{"compound": "PtCu4Ga", "space_group": "P-3m1", "method": "DFT-r2SCAN", "nearest neighbours (Cu–Cu) [Å]": 2.46, "nearest neighbours (Pt–Ga) [Å]": 2.53}
{"compound": "Nb2PdGa3", "space_group": "P63/mmc, hexagonal", "method": "DFT-r2SCAN", "nearest neighbours (Ga–Ga) [Å]": 2.49, "nearest neighbours (Pd–Ga) [Å]": 2.53, "nearest neighbours (Nb–Nb) [Å]": 2.83}
{"compound": "HfRh7As2", "space_group": "I4/mmm, tetragonal", "method": "DFT-r2SCAN", "nearest neighbours (Rh–As) [Å]": 2.46, "nearest neighbours (Hf–Rh) [Å]": 2.78, "nearest neighbours (Rh–Rh) [Å]": 2.78}
{"compound": "Pd8Bi2Sb", "space_group": "Immm", "method": "DFT-r2SCAN", "nearest neighbours (Pd–Sb) [Å]": 2.79, "nearest neighbours (Pd–Pd) [Å]": 2.81, "nearest neighbours (Pd–Bi) [Å]": 2.82}
{"compound": "orthorhombic NaMnO2", "method": "r2SCAN+U", "nearest neighbours (Mn–O) [Å]": 1.92, "nearest neighbours (Na–O) [Å]": 2.34}
{"compound": "MnSe", "space_group": "P63mc, hexagonal", "method": "DFT-r2SCAN", "nearest neighbours (Mn–Se) [Å]": 2.53}
{"compound": "In2CrF6", "space_group": "C2/m, monoclinic", "method": "r2SCAN+U+rVV10", "nearest neighbours (Cr–F) [Å]": 1.90, "nearest neighbours (In–F) [Å]": 2.15}
{"compound": "Fe4Co", "space_group": "C2/m", "method": "DFT-r2SCAN", "nearest neighbours (Fe–Co) [Å]": 2.45}
{"compound": "PbSnS3", "space_group": "Pnma, orthorhombic", "method": "r2SCAN+rVV10", "nearest neighbours (Sn–S) [Å]": 2.49, "nearest neighbours (Pb–S) [Å]": 2.77}
{"compound": "Sr2InGe", "space_group": "Amm2, orthorhombic", "method": "DFT-r2SCAN", "nearest neighbours (In–Ge) [Å]": 2.81, "nearest neighbours (Sr–Ge) [Å]": 3.38, "nearest neighbours (Sr–In) [Å]": 3.41}
{"compound": "Al2V2O7", "space_group": "C2/c, monoclinic", "method": "r2SCAN+U", "nearest neighbours (V–O) [Å]": 1.71, "nearest neighbours (Al–O) [Å]": 1.77}
{"compound": "GdErO2Se", "space_group": "P3m1, trigonal", "method": "DFT-r2SCAN", "nearest neighbours (Er–O) [Å]": 2.23, "nearest neighbours (Gd–O) [Å]": 2.30, "nearest neighbours (Er–Se) [Å]": 2.95}
{"compound": "CaEuPd4Tl2", "space_group": "P-6m2, hexagonal", "method": "DFT-r2SCAN", "nearest neighbours (Pd–Tl) [Å]": 2.80, "nearest neighbours (Ca–Pd) [Å]": 2.98, "nearest neighbours (Eu–Pd) [Å]": 3.05}
{"compound": "La3Rh2Si4", "space_group": "C2/m, monoclinic", "method": "DFT-r2SCAN", "nearest neighbours (Rh–Si) [Å]": 2.36, "nearest neighbours (La–Si) [Å]": 3.16, "nearest neighbours (La–Rh) [Å]": 3.18}
{"compound": "K2BaBr6", "space_group": "P-1, triclinic", "method": "r2SCAN+rVV10", "nearest neighbours (Br–Br) [Å]": 2.46, "nearest neighbours (Ba–Br) [Å]": 3.19, "nearest neighbours (K–Br) [Å]": 3.21}
{"compound": "Cs2CaThS4", "space_group": "P2/m, monoclinic", "method": "r2SCAN+rVV10", "nearest neighbours (Th–S) [Å]": 2.76, "nearest neighbours (Ca–S) [Å]": 2.88, "nearest neighbours (Cs–S) [Å]": 3.45}